Q: What does r2SCAN meta-GGA give for a Sr atom occupying a Rb lattice site in PtRb<sub>2</sub>H<sub>6</sub> (Fm-3m) (substitution level 1/16)?
A: The substitution energy is 0.24 eV.

Task: estimate the DFT (PBEsol) result for a Cd atom occupying an Al lattice site in AlIn<sub>3</sub>PAs<sub>3</sub> (Pm) (substitution level 1/4).
Answer: substitution energy 1.17 eV

Task: estimate the DFT (PBEsol) result for a C atom occupying a B lattice site in NiW<sub>2</sub>B<sub>2</sub> (Immm) (substitution level 1/14).
Answer: substitution energy 2.09 eV

Task: estimate the SOGGA result for an Ir atom occupying a Nb lattice site in ferroelectric NbLiO<sub>3</sub> (R3c) (substitution level 1/8) (remark: doubtful: it includes the strain energy of another functional's geometry).
Answer: substitution energy 8.03 eV

Task: estimate the PET-MAD-S 1.6+D3(BJ) (machine-learned potential) result for a Br atom occupying a S lattice site in 1T-TiS<sub>2</sub> (substitution level 1/18).
Answer: substitution energy -0.52 eV

Q: What does r2SCAN meta-GGA give for an Ag atom occupying a Pt lattice site (next to 5 Al and 7 Pt) in Al<sub>3</sub>Pt<sub>5</sub> (Pbam) (substitution level 1/20)?
A: The substitution energy is 1.33 eV.

Task: estimate the HSE06 hybrid DFT result for a Sb atom occupying a Cu lattice site in SnCu<sub>3</sub> (P6<sub>3</sub>/mmc) (substitution level 1/18) (remark: doubtful).
Answer: substitution energy 1.66 eV

Task: estimate the optB88-vdW result for a Si atom occupying a P lattice site in Mg<sub>2</sub>BaP<sub>2</sub> (I4/mmm) (substitution level 1/18) (remark: doubtful: it includes the strain energy of another functional's geometry).
Answer: substitution energy 2.50 eV

Q: What does r2SCAN-L give for an Al atom occupying a Sn lattice site in SnTl<sub>2</sub>MgTe<sub>4</sub> (I-42m) (substitution level 1/4) (remark: doubtful: it includes the strain energy of another functional's geometry)?
A: The substitution energy is -0.18 eV.

Q: What does r2SCAN+D3(BJ)-ATM give for Y substituting for Zr in Hf3ZrS7Te (P3m1) (1 in 4) (remark: doubtful: it includes the strain energy of another functional's geometry)?
A: The substitution energy is -0.31 eV.

Q: What does N12 give for a Si atom occupying a Sb lattice site in MgNaSb (P4/nmm) (substitution level 1/16)?
A: The substitution energy is 1.71 eV.

Q: What does r2SCAN+D3(BJ) give for an As atom occupying a Se lattice site (site 6 of 6) in Hf<sub>4</sub>SSe<sub>6</sub>Te (P3m1) (substitution level 1/24)?
A: The substitution energy is 2.11 eV.